Calculated properties

* AlN(10-10) surface terminated by one NH<sub>2</sub> per top-layer Al and one H per top-layer N, reaction N-H* + SiMe3(NMe2) → N-SiMe3* + HNMe2 (first ligand exchange), 0.93 nm² slab cell: r²SCAN+rVV10 (remark: not checked against measurements) reactant adsorption energy (negative if bound) -0.60 eV, reaction energy with both reactants and products at infinite separation -0.23 eV, reaction energy from separated reactants to adsorbed products, before desorption -0.64 eV, desorption energy of the volatile product 0.41 eV
* gaseous ZnBr, name: zinc monobromide: ωB97M-V//ωB97X-D3(BJ) Zn(4s) character of the attached electron's orbital at the anion's equilibrium geometry 60 %, Br(4p) character of the attached electron's orbital at the anion's equilibrium geometry 33 %, excess-electron orbital weight outside the occupied free-atom shells (relaxed anion) 6 %, RMS radius of the excess-electron orbital in the relaxed anion 2.3 Å
* Al-terminated CsCl-type NiAl(100) with one adsorbed Al atom per cell, 131 Å² surface cell: r²SCAN + Boltzmann transport (remark: this method missed its lab check on pure metals) degree of diffuse electron scattering, 1 - p (0 when purely specular) 0.261, (ρ − ρ<sub>bulk</sub>)·d per surface of a thick film 2.97 μΩ cm nm, diffuse scattering cross-section per defect, σ<sub>diff</sub> 31.3 Å², Δ(ρd) at 1 defect/nm², relative to the clean surface 3.56 μΩ cm nm
* TaAs (I41md), free-standing 0.45 nm thick (112) film, 4 atomic layers, unlike faces with the top one Ta-terminated: PBEsol on rescaled r²SCAN geometries (remark: not checked against measurements) energy ΔE above the bulk crystalline phase (T = 0 K) 0.775 eV per atom, energy relative to bulk, normalised to the nominal surface area (T = 0 K) 1.63 J/m²
* monoclinic hafnium oxide (P2<sub>1</sub>/c), V<sub>O</sub>, 3-coordinate O site, mean O–Hf bond length 2.08 Å, spin-only moments 1 μB (charge +1) and 0 μB (charge 0), charge 0 in a higher-lying local minimum: r²SCAN ΔQ (+1/0) 3.34 amu^½ Å, maximum atomic displacement between charge states +1 and 0 0.17 Å
* shandite Pb<sub>2</sub>Ni<sub>3</sub>S<sub>2</sub>, r2SCAN-optimized geometry: HSE06 + Boltzmann transport with a constant mean free path (remark: the same calculation in r2SCAN missed its lab check) apparent charge-carrier density from the modulus of the mean Hall constant at 295 K 2.57 ×10²² cm⁻³, μ<sub>Hall</sub>/ℓ (T = 295 K, MFP ℓ in nm) 0.975 cm²/(V s)
* H-terminated 4H-SiC(0001) (one H per surface Si atom), band of the Si-H stretch of SiH bonded to three C (4 modes per cell) at the reacting site before the step Si-H* + SiMe3(NMe2) → Si-SiMe3* + HNMe2, lateral cell size 1.0 nm²: r²SCAN+rVV10 (remark: not checked against measurements) I<sub>IR</sub> per cell (E ⊥ surface) 68 km/mol
* gaseous Zr(CH2tBu)Cl3, name: trichloro(neopentyl)zirconium: r²SCAN-D4//ωB97X-D3(BJ) (remark: not checked against measurements) vertical IP 9.22 eV, first adiabatic ionization energy (cation relaxes to a rearranged structure) 8.42 eV, electron affinity (vertical) 0.60 eV, adiabatic electron affinity (EA_a) 1.17 eV, VDE of the anion 1.64 eV
* α-quartz silica, nearest-neighbor C<sub>O</sub>–Sn<sub>Si</sub> pair, charge +1, spin 1/2, about C1 symmetry, nucleus: Si with 4 O at 1.59 to 1.70 Å, 2.93 Å from the atom with the most spin: PBEsol on HSE06 geometries (remark: this charge is never the stable one) ∫(ρ↑ − ρ↓) dV over the atom's Voronoi cell 0.008 electrons
* cubic aluminum phosphide, B<sub>Al</sub>: DD-RSH-CAM sole stable charge state 0.00 e
* gaseous Ti(OMe)4, name: tetramethoxotitanium: ωB97X-D3(BJ) Ti–O distance (center to ligand) 1.796 Å, minimum bond angle θ(O–Ti–O) 108 °, largest angle subtended at Ti by two O atoms 111 °
* amorphous ternary oxide containing indium and gallium in a mole ratio of 3 to 1, O atom (bonded to 3 In at 2.09 to 2.15 Å), sample 1, generated by quenching, no defect introduced: r²SCAN with semicore states (remark: such values missed their lab check; a learned potential made the glass) ¹⁷O quadrupolar coupling constant C_Q 5.32 MHz